First-principles data

Q: What does revPBE give for FePtNi₆ in Fm-3m, No. 225 (+2% equibiaxial strain in (111))?
A: The near-Fermi-level density of states (DOS, window half-width ≈ 0.2 eV) is 1.185 states/eV per atom, the spin polarization near E_F is -71.93 % and the maximum spin magnetic moment on a single atom is 3.026 Bohr magnetons.

Q: What does DFT (r2SCAN) give for CoNi3Si4 in Pm?
A: The near-Fermi-level density of states (DOS, window half-width ≈ 0.2 eV) is 0.258 states/eV per atom.